Simulation summary

Q: What does r2SCAN give for Ca2TiO4 in Pnma, #62?
A: The fixed-lattice dE_CBM/dT at 300 K is -0.31 meV/K, the zero-point shift ΔE_CBM excluding lattice expansion is -234 meV and the phonon-induced CBM shift at T = 300 K in a fixed cell is -280 meV.

Task: estimate the HSE06+SOC result for electrons in half-Heusler TaPtGa.
Answer: maximum PF/τ at 300 K 7.0 ×10¹⁰ W/(m K² s), maximum PF/τ at 600 K 25 ×10¹⁰ W/(m K² s) and maximum PF/τ at 900 K 55 ×10¹⁰ W/(m K² s)

Task: estimate the HSE06+SOC result for Ca2MgBiSb in Cmc2_1, #36.
Answer: intrinsic c-axis conductivity normalised by the relaxation time τ at 300 K 0.0014 ×10¹⁸ per Ω m s, intrinsic c-axis conductivity normalised by the relaxation time τ at 600 K 0.099 ×10¹⁸ per Ω m s and intrinsic c-axis conductivity normalised by the relaxation time τ at 900 K 0.49 ×10¹⁸ per Ω m s

Q: What does r2SCAN give for MnCoRhGa in F-43m, #216?
A: The mean phonon frequency ⟨ω⟩ for Mn atoms is 218 1/cm, the mean phonon frequency ⟨ω⟩ for Co atoms is 188 1/cm, the mean phonon frequency ⟨ω⟩ for Rh atoms is 164 1/cm and the mean phonon frequency ⟨ω⟩ for Ga atoms is 180 1/cm.

Task: estimate the r2SCAN+SOC result for holes in Ba3Mo2O9 in R-3c (remark: The holes are so heavy that they may hop rather than move in bands, which the calculation assumes).
Answer: thermoelectric power at 300 K and a carrier density of 1e+18 cm⁻³ 699 uV/K, thermoelectric power at 300 K and a carrier density of 1e+19 cm⁻³ 501 uV/K, thermoelectric power at 300 K and a carrier density of 1e+20 cm⁻³ 302 uV/K and thermoelectric power at 300 K and a carrier density of 1e+21 cm⁻³ 107 uV/K

Q: What does r2SCAN+rVV10 give for CsAu3S2 in P-3m1, #164?
A: The constant-volume specific heat (Cv, 298 K) is 0.178 J/(g K).

Task: estimate the r2SCAN result for breyite (CaSiO3) in P-1, #2.
Answer: per-axis u_rms of O at T = 0 K 5.7 pm, per-axis u_rms of O at T = 300 K 9.0 pm, per-axis u_rms of Si at T = 0 K 4.2 pm, per-axis u_rms of Si at T = 300 K 7.2 pm, per-axis u_rms of Ca at T = 0 K 4.9 pm and per-axis u_rms of Ca at T = 300 K 8.8 pm

Task: estimate the r2SCAN+SOC result for holes in Al2TiO5 in Cmc2_1, #36.
Answer: thermoelectric power at 600 K and a carrier density of 1e+18 cm⁻³ 828 uV/K, thermoelectric power at 600 K and a carrier density of 1e+19 cm⁻³ 630 uV/K, thermoelectric power at 600 K and a carrier density of 1e+20 cm⁻³ 432 uV/K and thermoelectric power at 600 K and a carrier density of 1e+21 cm⁻³ 241 uV/K

Q: What does r2SCAN+SOC give for holes in NaNiIO6 in P312, #149 (remark: The holes are so heavy that they may hop rather than move in bands, which the calculation assumes)?
A: The thermoelectric power at 900 K and a carrier density of 1e+18 cm⁻³ is 864 uV/K, the thermoelectric power at 900 K and a carrier density of 1e+19 cm⁻³ is 671 uV/K, the thermoelectric power at 900 K and a carrier density of 1e+20 cm⁻³ is 473 uV/K and the thermoelectric power at 900 K and a carrier density of 1e+21 cm⁻³ is 276 uV/K.

Q: What does r2SCAN give for Sr2PdO3 in Immm, #71?
A: The average electronic dielectric constant is 5.07.

Q: What does r2SCAN+U and HSE06 give for LaMnSbO6 in P312?
A: The max. thickness-shear k² is 2.7 %, the maximum e_31,f of a clamped film is 0.76 C/m² and the energy harvesting figure of merit in the optimum orientation is 3.9 GPa.

Task: estimate the r2SCAN and r2SCAN+rVV10 result for Hg3Te2Br2 in I2_13, #199.
Answer: static ε_r 18

Task: estimate the r2SCAN+U result for Bi3CoO7 in Ama2, #40.
Answer: mean phonon frequency ⟨ω⟩ for Bi atoms 117 1/cm, mean phonon frequency ⟨ω⟩ for Co atoms 297 1/cm and mean phonon frequency ⟨ω⟩ for O atoms 388 1/cm

Task: estimate the HSE06+SOC result for ordered Ga0.25Al0.75Sb in P-43m, #215.
Answer: intrinsic carrier concentration n_i at T = 600 K 2e+15 cm^-3 and intrinsic carrier concentration n_i at T = 900 K 7.6e+16 cm^-3

Q: What does r2SCAN+SOC give for Bi2Se3 in C2/m, #12 (remark: The undoped crystal's own electrons and holes change the coefficient by 10 μV/K or more up to 10¹⁹ per cm³ at 600 K and up to 10²⁰ at 900 K, and the second set's often at heavier doping and lower temperature too. Those values, of which some even have their sign reversed, hang on the gap, and on giving electrons and holes the same relaxation time. r2SCAN usually makes a gap too narrow. HSE06 gives these bands a gap of 0.57 eV)?
A: The S (undoped, highest-σ direction, 300 K) is -545 uV/K, the S (undoped, highest-σ direction, 600 K) is -247 uV/K, the S (undoped, highest-σ direction, 900 K) is -138 uV/K, the Seebeck coefficient S of the undoped material at 300 K along the axis of second-highest conductivity is -310 uV/K, the Seebeck coefficient S of the undoped material at 600 K along the axis of second-highest conductivity is -212 uV/K and the Seebeck coefficient S of the undoped material at 900 K along the axis of second-highest conductivity is -179 uV/K.

Task: estimate the r2SCAN+rVV10 result for K6CoSe4 in P6_3mc, #186 (at 300 K).
Answer: lattice thermal conductivity 1.0 W m⁻¹ K⁻¹, κ_lat without phonon-isotope scattering 1.0 W m⁻¹ K⁻¹, lattice thermal conductivity at a grain size of 100 nm 0.82 W m⁻¹ K⁻¹, lattice thermal diffusivity (D_lat) 0.79 mm²/s, constant-volume volumetric heat capacity ρc_v 1.28 MJ/(m³ K) and anharmonic linewidth/frequency (heat-capacity-weighted, %) 2.5

Task: estimate the r2SCAN+U result for TbCrTeO6 in P-31c, #163 (at 300 K).
Answer: κ_ph ∥ a 12 W m⁻¹ K⁻¹, κ_ph ∥ b 12 W m⁻¹ K⁻¹ and lattice thermal conductivity κ_l in the c direction 9.7 W m⁻¹ K⁻¹

Task: estimate the r2SCAN result for ScGaO3 in C2/c, #15.
Answer: vibrational Helmholtz energy A_vib at 50 K 71 meV per atom, vibrational Helmholtz energy A_vib at 100 K 70 meV per atom, vibrational Helmholtz energy A_vib at 200 K 63 meV per atom, vibrational Helmholtz energy A_vib at 298 K 49 meV per atom, vibrational Helmholtz energy A_vib at 600 K -29 meV per atom and vibrational Helmholtz energy A_vib at 1000 K -188 meV per atom

Task: estimate the HSE06+SOC result for holes in LuTa3O9 in P2_1/m, #11.
Answer: maximum PF/τ at 300 K 25 ×10¹⁰ W/(m K² s), maximum PF/τ at 600 K 32 ×10¹⁰ W/(m K² s) and maximum PF/τ at 900 K 32 ×10¹⁰ W/(m K² s)

Q: What does HSE06+SOC give for holes in K2P3 in Fmmm, #69?
A: The thermoelectric power at 300 K and a carrier density of 1e+18 cm⁻³ is 466 uV/K, the thermoelectric power at 300 K and a carrier density of 1e+19 cm⁻³ is 272 uV/K, the thermoelectric power at 300 K and a carrier density of 1e+20 cm⁻³ is 110 uV/K and the thermoelectric power at 300 K and a carrier density of 1e+21 cm⁻³ is 25 uV/K.

Task: estimate the r2SCAN result for Sc4Ru7Ge6 in Im-3m, #229.
Answer: free-carrier plasma frequency 2.2 eV, ⟨v_F²⟩^(1/2) 0.23 ×10⁶ m/s, electronic density of states N(E_F) for both spin directions 0.54 per eV per atom, λ 0.37, λ_tr 0.39 and energy below which phonons contribute 50% of the transport coupling constant λ_tr 18 meV

Task: estimate the r2SCAN+SOC result for holes in ZrIrBi in F-43m, #216 (remark: The undoped crystal's own electrons and holes change the coefficient by 10 μV/K or more up to 10¹⁸ per cm³ at 600 K and up to 10¹⁹ at 900 K, and the second set's often at heavier doping and lower temperature too. Those values, of which some even have their sign reversed, hang on the gap, and on giving electrons and holes the same relaxation time. HSE06 gives these bands a gap of 0.77 eV).
Answer: thermoelectric power at 900 K and a carrier density of 1e+18 cm⁻³ -61 uV/K, thermoelectric power at 900 K and a carrier density of 1e+19 cm⁻³ 350 uV/K, thermoelectric power at 900 K and a carrier density of 1e+20 cm⁻³ 291 uV/K and thermoelectric power at 900 K and a carrier density of 1e+21 cm⁻³ 150 uV/K

Task: estimate the r2SCAN+rVV10 result for W3MoTe2Se6 in P-6m2 (at 300 K).
Answer: median speed of heat-carrying phonons along the highest-κ direction 2.2 km s⁻¹ and median phonon scattering time for heat-carrying modes in the direction of best heat conduction 45 ps

Q: What does r2SCAN+SOC give for electrons in Li3BS3 in Pnma?
A: The thermoelectric power at 900 K and a carrier density of 1e+18 cm⁻³ is -749 uV/K, the thermoelectric power at 900 K and a carrier density of 1e+19 cm⁻³ is -551 uV/K, the thermoelectric power at 900 K and a carrier density of 1e+20 cm⁻³ is -353 uV/K and the thermoelectric power at 900 K and a carrier density of 1e+21 cm⁻³ is -158 uV/K.